Calculated properties

compound  system  method  remark  result
gas-phase silylation Pt(CH3)3Cp + SiH4 → Pt(SiH3)(CH3)2Cp + CH4  -  ωB97M-V on a saddle from the learned potential OrbMol-v2  not checked against measurements; DFT didn't confirm this saddle  electronic energy of the transition state for step 2 of 2 on the singlet pathway relative to the separated reactants 122.7 kJ mol⁻¹
the gas-phase protolysis IrF6 + H2O2 → Ir(OOH)F5 + HF  -  PW6B95-D3(BJ) on a saddle from the learned potential OrbMol-v2  not checked against measurements; DFT didn't confirm this saddle; strong spin-orbit coupling is left out  electronic energy of the doublet transition state relative to the separated reactants 85.5 kJ mol⁻¹
exchange reaction RhH2Cl(g) + AlH3(g) → RhH3(g) + AlH2Cl(g)  -  ωB97M-V on a saddle from the learned potential OrbMol-v2  not checked against measurements; DFT didn't confirm this saddle  singlet TS electronic energy with respect to the isolated reactants -191.9 kJ mol⁻¹
gas-phase silylation reaction ZrF4 + SiHCl3 → Zr(SiCl3)F3 + HF  -  PBE0-D3(BJ) on a saddle from the learned potential OrbMol-v2  not checked against measurements; DFT didn't confirm this saddle  electronic energy of the transition state for step 2 of 2 on the singlet pathway relative to the separated reactants 173.3 kJ mol⁻¹
the gas-phase ligand exchange IrH(CO)4 + Zn(C2H5)2 → Ir(C2H5)(CO)4 + ZnH(C2H5)  -  PW6B95-D3(BJ) on a saddle from the learned potential OrbMol-v2  not checked against measurements; DFT didn't confirm this saddle  singlet TS electronic energy with respect to the isolated reactants 229.9 kJ mol⁻¹
gas-phase oxidative addition MoCp2 + N2H4 → Mo(NH2)2Cp2  -  ωB97M-V on a saddle from the learned potential OrbMol-v2  not checked against measurements; DFT didn't confirm this saddle  singlet TS electronic energy with respect to the isolated reactants 176.5 kJ mol⁻¹; transition-state electronic energy relative to the separated reactants, triplet path 202.1 kJ mol⁻¹
the gas-phase protolysis Co(EtCp)2 + HCl → Co(EtCp)Cl + EtCpH  EtCpH: 1-ethylcyclopentadiene  r²SCAN-D4 on a saddle from the learned potential OrbMol-v2  not checked against measurements; DFT didn't confirm this saddle  transition-state electronic energy relative to the separated reactants (doublet path, step 1 of 2) 33.5 kJ/mol